Calculations on Cu2MgS4Si (No. 164) with GGA-PBE yield a ΔH_f of -0.37 eV/atom.